Simulation summary

transition-state theory on optB88-vdW//r²SCAN+rVV10 predicts that the reaction O-H* + HfCl4 → O-HfCl3* + HCl at a full inhibitor layer of acetic acid (bound by AcOH + OH* → C2H3O2* + H2O; 3.4 per nm²), less one molecule per cell, on non-crystalline SiO2 with 4.1 surface OH groups per square nanometer (cell footprint 1.45 nm², gas pressure set to 10 Pa) (remark: not checked against measurements; one patch of a glass that a learned potential made; the slab has a lower form; with estimated vibrations) has an Arrhenius activation energy at 250 °C, relative to the adsorbed state of 0.75 eV, a log10(k/s⁻¹) from the adsorbed state at 250 °C of 5.9, a log10 of the back-reaction rate constant in s⁻¹ at 250 °C of 10.2 and a lg of the reactive collision probability at the surface at 250 °C of -0.2.
transition-state theory on rev-vdW-DF2//r²SCAN+rVV10 predicts that the reaction HfCl4 → HfCl3* + Cl* at a full inhibitor layer of ethanol (bound by EtOH → C2H5O* + ½ H2; 6.7 per nm²), less one molecule per cell, on clean tungsten (110) surface (cell footprint 1.48 nm², gas pressure set to 10 Pa) (remark: not checked against measurements; from a constrained structure, not a true saddle; the inhibitors move aside, over an unknown barrier; the reference layer relaxed to a lower form; the top may be a constrained point on the way into the layer; with estimated vibrations) has an Arrhenius activation energy at 250 °C, relative to the adsorbed state of 0.67 eV, a log10(k/s⁻¹) from the adsorbed state at 250 °C of 5.7, a log10 of the back-reaction rate constant in s⁻¹ at 250 °C of -1.6 and a lg of the reactive collision probability at the surface at 250 °C of -8.7.
transition-state theory on r²SCAN+rVV10 gives the reaction O-H* + MoO2Cl2 → O-MoO2Cl* + HCl at a full inhibitor layer of hexamethyldisilazane (bound by SiMe3(NHSiMe3) + H* → SiC3H9* + SiC3H11N; 2.7 per nm²) on non-crystalline Al2O3 with 7.2 surface OH groups per square nanometer (cell footprint 1.11 nm², gas pressure set to 10 Pa) (remark: not checked against measurements; from a constrained structure, not a true saddle; one patch of a glass that a learned potential made; the products lie above the transition state; the slab has a lower form; with estimated vibrations) an Arrhenius activation energy at 400 °C, relative to the adsorbed state of 0.49 eV, a log10 A (s⁻¹), reaction from the adsorbed state, 400 °C of 13.2, a log10(k/s⁻¹) from the adsorbed state at 400 °C of 9.5 and a lg of the reactive collision probability at the surface at 400 °C of -4.4.
transition-state theory on r²SCAN+rVV10 gives the reaction MoCl5 → MoCl4* + Cl* at a full inhibitor layer of pyrrole (bound by pyrrole → C4H4N* + ½ H2; 4.6 per nm²) on clean molybdenum (110) surface (cell footprint 1.54 nm², gas pressure set to 10 Pa) (remark: not checked against measurements; each molecule is taken to wait as the bound ion; from a constrained structure, not a true saddle; the adsorbed precursor is ionized, so this holds only at about one per cell; the inhibitors move aside, over an unknown barrier; the top may be a constrained point on the way into the layer; with estimated vibrations) an Arrhenius activation energy at 400 °C, relative to the adsorbed state of 1.48 eV, a log10 A (s⁻¹), reaction from the adsorbed state, 400 °C of 12.4, a log10(k/s⁻¹) from the adsorbed state at 400 °C of 1.3 and a log₁₀ of the forward reaction rate per surface site (s⁻¹) at 400 °C, back reaction ignored of 1.3.
transition-state theory on r²SCAN+rVV10 predicts that the reaction N-H* + HfCp(NMe2)3 → N-Hf(C5H5)(NMe2)2* + HNMe2 (HfCp(NMe2)3 = (cyclopentadienyl)tris(dimethylamido)hafnium) at a full inhibitor layer of benzenethiol (bound by PhSH + NH2* → C6H5S* + NH3; 3.4 per nm²), less one molecule per cell, on a-Si3N4 surface bearing 4.3 NH2 groups and 4.3 NH groups per nm² (cell footprint 1.16 nm², gas pressure set to 10 Pa) (remark: not checked against measurements; its edge-sharing tetrahedra may be unusually reactive; one patch of a glass that a learned potential made; the slab has a lower form; with estimated vibrations) has an Arrhenius activation energy at 250 °C, relative to the adsorbed state of 1.69 eV, a log10 A (s⁻¹), reaction from the adsorbed state, 250 °C of 9.9, a log10(k/s⁻¹) from the adsorbed state at 250 °C of -6.4, a log10 of the back-reaction rate constant in s⁻¹ at 250 °C of 11.8 and a lg of the reactive collision probability at the surface at 250 °C of -18.2.
transition-state theory on r²SCAN+rVV10 predicts that the reaction Mo(NtBu)2(NMe2)2 → Mo(NtBu)2(NMe2)* + NMe2* (Mo(NtBu)2(NMe2)2 = bis(tert-butylimido)bis(dimethylamido)molybdenum) at a full inhibitor layer of pyridine (bound by pyridine → C5H4N* + ½ H2; 4.5 per nm²) on bare TiN(100) (1.78 nm² cell, gas at 10 Pa) (remark: not checked against measurements; a structure isn't fully relaxed; from a constrained structure, not a true saddle; with estimated vibrations) has an Arrhenius activation energy at 250 °C, relative to the adsorbed state of 3.95 eV, a log10 A (s⁻¹), reaction from the adsorbed state, 250 °C of 8.6, a log10(k/s⁻¹) from the adsorbed state at 250 °C of -29.5 and a lg of the reactive collision probability at the surface at 250 °C of -43.4.
transition-state theory on rev-vdW-DF2//r²SCAN+rVV10 gives the reaction [C2H3O2]* + Hf(MeCp)2Me(OMe) → Me* + [C2H3O2]Hf(MeCp)2(OMe)* (Hf(MeCp)2Me(OMe) = methoxo(methyl)bis(methylcyclopentadienyl)hafnium) at a full inhibitor layer of acetic acid (bound by AcOH → C2H3O2* + ½ H2; 6.7 per nm²) on clean copper (111) surface (cell footprint 1.48 nm², gas pressure set to 10 Pa) (remark: not checked against measurements; a higher saddle may lie on the way; an unconfirmed saddle; with estimated vibrations) an Arrhenius activation energy at 250 °C, relative to the adsorbed state of 2.63 eV, a log10(k/s⁻¹) from the adsorbed state at 250 °C of -13.7 and a lg of the reactive collision probability at the surface at 250 °C of -28.6.
transition-state theory on rev-vdW-DF2//r²SCAN+rVV10 predicts that the reaction Ru(tmm)(CO)3 → C7H5O3Ru* + H* (by C-H scission; Ru(tmm)(CO)3 = tricarbonyl(trimethylenemethane)ruthenium) at a full inhibitor layer of butylphosphonic acid (bound by BuPO3H2 → PC4H10O3* + ½ H2; 5.7 per nm²), less one molecule per cell, on bare Ru(0001) (1.57 nm² cell, gas at 10 Pa) (remark: not checked against measurements; from a constrained structure, not a true saddle; the reference layer relaxed to a lower form; the top may be a constrained point on the way into the layer; with estimated vibrations) has an Arrhenius activation energy at 250 °C, relative to the adsorbed state of 2.24 eV, a log10(k/s⁻¹) from the adsorbed state at 250 °C of -9.1, a log10 of the back-reaction rate constant in s⁻¹ at 250 °C of 5.1 and a lg of the reactive collision probability at the surface at 250 °C of -24.3.
transition-state theory on rev-vdW-DF2//r²SCAN+rVV10 gives the reaction Mo(NtBu)2(NMe2)* + H2 → MoH(NtBu)2* + HNMe2 on AlN(0001), with NH2 on three in four of the top Al atoms and NH3 on the rest, carrying the product of N-H* + Mo(NtBu)2(NMe2)2 → N-Mo(NtBu)2(NMe2)* + HNMe2 (cell footprint 1.00 nm², gas pressure set to 10 Pa) (remark: not checked against measurements; the adsorbed and transition states count from slightly different forms of the surface; the polar slab has an unscreened field; the precursor's own reaction is doubtful; the reference surface relaxed to a lower form) an Arrhenius activation energy at 250 °C, relative to the adsorbed state of 1.70 eV and a log10(k/s⁻¹) from the adsorbed state at 250 °C of -7.0.
transition-state theory on HSE06-D3(BJ)//r²SCAN+rVV10 gives the reaction O-H* + MoO2Cl2 → O-MoO2Cl* + HCl at a full inhibitor layer of aniline (bound by aniline + OH* → C6H6N* + H2O; 4.2 per nm²), less one molecule per cell, on non-crystalline HfO2 with 6.7 surface OH groups per square nanometer (cell footprint 1.19 nm², gas pressure set to 10 Pa) (remark: not checked against measurements; a higher saddle may lie on the way; one patch of a glass that a learned potential made; with estimated vibrations) an Arrhenius activation energy at 400 °C, relative to the adsorbed state of 1.28 eV, a log10(k/s⁻¹) from the adsorbed state at 400 °C of 3.6 and a lg of the reactive collision probability at the surface at 400 °C of -5.2.